First-principles data

Task: estimate the r²SCAN+U+rVV10 result for 2H-YCuO₂ [#194].
Answer: elastic shear modulus 35 GPa and modulus of elasticity 96 GPa

Q: What does r2SCAN meta-GGA give for cubic Hg₁₂Ga [#204]?
A: The theoretical density is 12.20 g/cm³, the cohesive energy of the solid is 0.62 eV atom⁻¹ and the density of states at the Fermi level is 0.23 per eV per atom.

Task: estimate the r²SCAN0 result for tetragonal Sr₃GeO₅ [#140].
Answer: net spin moment 0.00 μ_B/atom

Task: estimate the Boltzmann equation in PET-OMat, on a structure that the potential relaxed and DFT didn't result for tetragonal NdVO₄ (neodymium orthovanadate) [#141] (temperature: 300).
Answer: relative coherence contribution to the lattice thermal conductivity at room temperature (BTE, machine-learned potential) 4.00 %, τ_4ph⁻¹/τ_tot⁻¹ for heat-carrying phonons at room temperature (machine-learned potential, Boltzmann equation) 9.0 %, Λ_50 at room temperature (phonon BTE, MLIP) 37.9 nm, κ_lat (a axis, 300 K, MLIP-BTE) 5.84 W/(m·K), phononic thermal conductivity κ_ph parallel to the crystallographic b axis at room temperature from the BTE with a machine learning potential (MLP) 5.84 W/(m·K) and c-axis lattice thermal conductivity at room temperature from the Boltzmann transport equation with a machine-learned potential 9.67 W/(m·K)

Task: estimate the G0W0 from r²SCAN result for Zr2NiAs2 [P63/mmc].
Answer: G0W0 quasiparticle lifetime of electrons 2 eV above the Fermi level 8.9 fs, mean free path for inelastic scattering of 2 eV electrons at the G0W0 level 3.0 nm, mean free path for inelastic scattering of 5 eV electrons at the G0W0 level 0.78 nm, G0W0 hole lifetime at 2 eV 12.5 fs and G0W0 hole inelastic mean free path at 2 eV 2.3 nm

Task: estimate the r²SCAN+rVV10 result for the (114) surface of Pd5HgZn2 [I4/mmm].
Answer: work function 4.80 eV

Q: What does r²SCAN+rVV10 give for tetragonal MgHgCd₂Se₄ [#121]?
A: The elastic shear modulus is 15 GPa and the modulus of elasticity is 40 GPa.

Q: What does r²SCANh give for rhombohedral ErBiTe₃ [#160]?
A: The E_f is -0.97 eV atom⁻¹.

Task: estimate the r²SCAN+rVV10 result for tetragonal AgZn₂InTe₄ [#121].
Answer: elastic shear modulus 18 GPa and modulus of elasticity 49 GPa

Q: What does r²SCAN, of the electrons alone, at long wavelengths give for monoclinic Ga₃AlN₄ [#8]?
A: The n_max − n_min is 0.035 and the refractive index is 2.254.

Task: estimate the r2SCAN meta-GGA result for tetragonal SrAuIn₃(112) surface [#107].
Answer: γ_surf 0.62 J m-2

Task: estimate the r2SCAN meta-GGA result for 4H-zinc monosulfide [#186].
Answer: aa component of the lattice thermal conductivity tensor at room temperature (BTE with r2SCAN force constants) 31.36 W/(m·K), lattice thermal conductivity along the b axis at room temperature (BTE, r2SCAN) 31.36 W/(m·K), lattice thermal conductivity along [001] at room temperature obtained by solving the BTE with r2SCAN force constants 29.92 W/(m·K), cutoff MFP giving half of the total lattice thermal conductivity at room temperature by the BTE with the r2SCAN meta-GGA 331.5 nm, isotope-pure κ_ph at room temperature, averaged over directions (BTE, r2SCAN) 33.49 W/(m·K) and relative weight of four-phonon processes in the scattering of heat-conducting phonons at room temperature (r2SCAN Boltzmann transport) 18.0 %
Measurements on ZnS (F-43m) find a thermal conductivity of 27.2 W/(m K) (298 K, multispectral-grade CVD). Measurements on ZnS (wurtzite, P63mc) find a thermal conductivity of 27 W/(m K) (in the basal plane).

Q: What does r²SCAN+U+rVV10 give for monoclinic Sr₃CoSb₂O₉ [#12]?
A: The E_f is -2.40 eV atom⁻¹.

Q: What does the Boltzmann equation for a metal (r²SCAN, scaled by Ziman's formula, with PBEsol's spin-orbit correction) give for monoclinic Zr₂PtSi₂ [#12] (spin-orbit: if heavy)?
A: The phonon-limited resistivity at 77 K from the Ziman formula (r2SCAN, including any spin-orbit correction) is 12.04 μΩ-cm.

Q: What does HSE06 hybrid DFT give for monoclinic NaMnF₄ [#14]?
A: The E_f is -2.85 eV atom⁻¹.

Q: What does r²SCAN, Reuss's bound at 300 K give for orthorhombic NaV₂O₄ [#59]?
A: The B_R (300 K, r2SCAN) is 70.8 GPa.

Task: estimate the r²SCAN, with independent particles result for Ba2Au3 [Cmcm].
Answer: imaginary refractive index k of the film at 193 nm 1.44 and index of refraction of the film at 193 nm 1.05

Q: What does HSE06 hybrid DFT give for rhombohedral Mg₃MoO₆ [#148]?
A: The average volume per atom is 10.8 A^3/atom.

Task: estimate the r²SCAN, with independent particles result for antifluorite Rh₂As.
Answer: imaginary refractive index k of the film at 193 nm 1.53 and index of refraction of the film at 193 nm 1.21

Task: estimate the r2SCAN meta-GGA result for rhombohedral Li₂Ga₇ [#160].
Answer: high-frequency dielectric constant ε_∞ (r2SCAN) 25.95

Q: What does r²SCAN+rVV10 give for orthorhombic ScGeTe₄(011) surface [#36]?
A: The γ_surf is 0.31 J m-2.

Task: estimate the r2SCAN meta-GGA result for tetragonal BeHgSi₂As₄ [#82].
Answer: elastic shear modulus 47 GPa and modulus of elasticity 116 GPa

Task: estimate the r2SCAN meta-GGA result for trigonal BaCa₂MgSi₂O₈ [#147].
Answer: elastic shear modulus 66 GPa and modulus of elasticity 166 GPa

Q: What does r2SCAN meta-GGA give for the (11-21) surface of LuRu6P4 [P-6m2]?
A: The γ_surf is 2.12 J m-2.

Task: estimate the r2SCAN meta-GGA result for orthorhombic Th₂CoC [#63].
Answer: bulk resistivity at room temperature 47.0 μΩ-cm

Q: What does r2SCAN meta-GGA give for tetragonal MgCdSi₂As₄ [#82]?
A: The theoretical min. direct gap is 1.59 eV and the theoretical band gap in the presence of spin-orbit coupling is 1.51 eV.

Q: What does r2SCAN meta-GGA give for Sc8ZrN6 [R-3]?
A: The product λ⟨ω²⟩ of EPC constant and mean square phonon frequency in r2SCAN, with any SOC correction is 501 meV² and the logarithmically averaged phonon energy ħω_log is 38.5 meV.

Task: estimate the harmonic phonons (r²SCAN+U, with PBEsol+U's Born charges) result for monoclinic CuHgMn₂O₆ [#12].
Answer: lowest q = 0 optical phonon wavenumber at the r2SCAN+U level (negative for an unstable mode) 67 cm-1, average phonon frequency (r2SCAN+U) 385 cm-1, vibrational zero-point energy at the r2SCAN+U level 71.6 meV atom⁻¹, phonon ω_max (r2SCAN+U) 707 cm-1 and C_V/V (r2SCAN+U, harmonic, T = 298 K) 2.128 MJ/(m³·K)

Q: What does first-order quasi-harmonic phonons in HSE06 (with r²SCAN's k-mesh correction) give for Ca2AlTaO6 [P21/c]?
A: The mean atomic volume at room temperature from the HSE06 hybrid functional with lattice vibrations included is 11.19 A^3/atom and the absolute ratio of negative- to positive-Grüneisen mode contributions to thermal expansion at room temperature (HSE06) is 0.00 %.

Q: What does r²SCAN+U give for orthorhombic MnVO₄ [#63]?
A: The average volume per atom is 11.8 A^3/atom.

Task: estimate the HSE06 hybrid DFT result for orthorhombic MgBe₂Se₃ [#36].
Answer: theoretical min. direct gap 4.45 eV, theoretical density 3.91 g/cm³ and energy above the lowest-energy combination of other phases 33 meV atom⁻¹

Task: estimate the r2SCAN meta-GGA result for tetragonal GeVO₄ [#109].
Answer: E_f -2.22 eV atom⁻¹